Crystal, System, Method, Remark, Result
(101)-oriented α-cristobalite SiO2 with 4.9 single surface silanol groups per square nanometer, "etch step (*O)ZrF3 + HF(g) → *OH + ZrF4(g) (HF breaking the last Zr-O back bond; once the site has reacted with 2 HF; Zr in place of the reacting Si atom; the site also has a dative bond to *OH), 1.63 nm² supercell", transition-state theory on HSE06-D3(BJ)//r2SCAN+rVV10, r2SCAN+rVV10 missed its lab check on barriers; the products lie above the transition state; the saddle may be that of another motion, "log10 of the rate of crossing the barrier in s⁻¹ (from the gas at 1 Torr, per free site, 25 °C) -2.4; log10 of the rate of crossing the barrier in s⁻¹ (from the gas at 1 Torr, per free site, 250 °C) -0.6; log10 of the rate of crossing the barrier in s⁻¹ (from the gas at 1 Torr, per free site, 600 °C) 0.5; log10 of the rate constant of crossing the barrier in s⁻¹ (from the adsorbed state, 25 °C) -1.0; log10 of the rate constant of crossing the barrier in s⁻¹ (from the adsorbed state, 250 °C) 4.4; log10 of the rate constant of crossing the barrier in s⁻¹ (from the adsorbed state, 600 °C) 7.3"
Ge(100)-(2×1) passivated with one I per dimer atom (two per dimer), "etch step (*Ge)2(*GeI)GeI + HF(g) → (*Ge)2(*GeI)GeF + HI(g) (HF replacing I), surface unit cell of 1.28 nm²", transition-state theory on HSE06-D3(BJ)//r2SCAN+rVV10 with a CCSD(T) cluster correction, r2SCAN+rVV10 missed its lab check on barriers, "log10 of the rate of crossing the barrier in s⁻¹ (from the gas at 1 Torr, per free site, 25 °C) -20.0; log10 of the rate of crossing the barrier in s⁻¹ (from the gas at 1 Torr, per free site, 250 °C) -10.1; log10 of the rate of crossing the barrier in s⁻¹ (from the gas at 1 Torr, per free site, 600 °C) -4.7; log10 of the rate constant of crossing the barrier in s⁻¹ (from the adsorbed state, 25 °C) -13.6"
H-terminated Si(111) (one H per surface Si atom), "etch step (*Si)GeBr3 + HBr(g) → *SiH + GeBr4(g) (HBr breaking the last Ge-Si back bond), 1.15 nm² supercell", transition-state theory on rev-vdW-DF2//r2SCAN+rVV10, r2SCAN+rVV10 missed its lab check on barriers, "log10 of the rate of crossing the barrier in s⁻¹ (from the gas at 1 Torr, per free site, 25 °C) -23.3; log10 of the rate of crossing the barrier in s⁻¹ (from the gas at 1 Torr, per free site, 250 °C) -12.0; log10 of the rate of crossing the barrier in s⁻¹ (from the gas at 1 Torr, per free site, 600 °C) -5.9; log10 of the rate constant of crossing the barrier in s⁻¹ (from the adsorbed state, 25 °C) -17.7; log10 of the rate constant of crossing the barrier in s⁻¹ (from the adsorbed state, 250 °C) -4.9; log10 of the rate constant of crossing the barrier in s⁻¹ (from the adsorbed state, 600 °C) 1.9"